4H-SiC (space group No. 186), Na replacing Si, neutral defects on silicon k sites in 4H, 3 unpaired spins each, orientationally averaged / r2SCAN + T-matrix and Boltzmann transport (remark: this method missed its lab check; leaves out scattering by the defect's spin or reorientation; the change in the bonds probably reaches beyond the atoms calculated) / number density of defects degrading the 300 K lattice thermal conductivity by 10% 2.9e+18 per cm³ / number density of defects degrading the 300 K lattice thermal conductivity by 50% 5.9e+19 per cm³